Simulation summary

ClCs$_2$HO in P2$_1$/m, on the lattice of Rb2HOCl; mTASK; calculated minimum direct band gap: 7.079 eV